Computed values

Q: What does PBEsol ΔSCF on r2SCAN+rVV10 geometries give for a surface Co atom (bonded to 7 Si, and to I of the adsorbate; 0.5 Å below the adsorbate-free surface's top heavy atom) beside reacted HI (split into I (on Co and Si) and H (on Co)) on adsorbate-free (111) surface of CoSi₂ with Si/Co/Si as its top three atomic layers (adsorption density 0.91 nm⁻²) (remark: its lab check passed, but had no case like this; other products may be lower)?
A: The Co 2p3/2 BE shift from the substrate signal is -0.27 eV.

Q: What does r2SCAN ΔSCF on r2SCAN+rVV10 geometries give for a surface Co atom (bonded to 9 Co, and to S of the adsorbate; 0.1 Å above the adsorbate-free surface's top heavy atom; one of 2 alike) beside reacted MeSH (split into CH3S (on Co) and H (on Co)) on adsorbate-free Co(0001) (adsorption density 1.19 nm⁻²) (remark: its lab check passed, but had no case like this; other products may be lower; about the mean of a spin-split line)?
A: The Co 2p3/2 BE shift from the substrate signal is -0.11 eV, the Co 2p3/2 initial-state shift vs. the substrate line is -0.16 eV and the Co 2p3/2 XPS shift due to final-state effects, measured from the substrate's own peak is 0.05 eV.